Crystal & Space group & System & Method & Remark & Result \\
\hline
cubic V$_{4}$CN$_{3}$ & Pm$\bar{3}$m & at 7.5 gigapascals & PET-OMat-S (machine-learned potential) & - & longitudinal acoustic velocity (polycrystalline average) 9.380 km/s; aggregate shear-wave velocity V$_{S}$ 4.988 km/s; θ$_{D}$^el 808.7 K \\
Mn2Co4SnSb & R-3m & - & rVV10 & - & max. atomic spin moment m$_{s}$ 3.279 μ_B \\
Pb4Sn3Se7 & R-3m & -2% biaxial strain in the (0001) plane & vdW-DF & - & calculated band-gap energy 0.21 eV \\
trigonal Bi$_{2}$AlN$_{3}$ & P$\bar{3}$m1 & at p = 3 GPa & DFT (PBE) & - & unit cell dimension a 3.337 Å; c lattice constant 8.613 Å; mass density 9.733 g cm⁻³; average nearest-neighbor distance ⟨d$_{NN}$⟩ 2.335 Å; ⟨d⟩ from the Bi site to its 6 NNs 2.533 Å \\
hexagonal ZnSnS$_{2}$ & P$\bar{6}$m2 & at 1 gigapascals & GLLB-SC & - & effective mass of electrons 0.64 mₑ \\
PtHfS$_{4}$ & - & sheet & PET-OMat-S (machine-learned potential) & - & lowest zone-centre optic mode frequency (negative when imaginary) -55.43 1/cm \\
Sr2PbMoO6 & Fm-3m & - & SCAN & - & calculated band-gap energy 0.60 eV \\
trigonal PtHfS$_{2}$Se$_{2}$ & P3m1 & - & r²SCAN+D3(BJ) & without LO-TO splitting & maximum zone-center phonon frequency (no LO-TO splitting) 325 1/cm \\